Computed values

With transition-state theory on r²SCAN+rVV10 (no better than guessing on published processes), we obtain for the initial uptake of SiH2I2 after the inhibitor aniline (100 Pa; a full layer wherever it stays) on bare Cu(111) versus methylated amorphous SiO2 (SiOCH model) with 2.8 Si-CH3 per nm² and 1.4 OH per nm² (precursor at 10 Pa) (remark: this method missed its lab check on sticking probabilities; first steps on ideal surfaces, not a film's selectivity; one patch of a glass that a learned potential made; the slab may have a lower form; this approach missed its lab check on selectivity; uptake on SiOCH is rough) a log10 of the uptake rate on Cu(111) over that on SiOCH (250 °C) of -23.9, a log10 of the uptake rate on Cu(111) over that on SiOCH (400 °C) of 8.5 and a log10 of the uptake rate on Cu(111) over that on SiOCH (550 °C) of 8.0.